First-principles data

With r2SCAN ΔSCF on r2SCAN+rVV10 geometries, we obtain for a surface Ru atom (bonded to 9 Ru, and to O of the adsorbate; level with the adsorbate-free surface's top heavy atom) beside intact adsorbed iPrOH on bare Ru(0001) (coverage 0.99 per nm²) a core-level Ru 3d5/2 binding energy (from the Fermi level, calibrated to one measured line) of 279.83 eV, a core-level Ru 3d5/2 binding-energy shift (relative to the substrate's own line) of -0.17 eV, an initial-state part of the Ru 3d5/2 shift (relative to the substrate's own line) of -0.12 eV and a final-state (screening) part of the Ru 3d5/2 shift (relative to the substrate's own line) of -0.05 eV.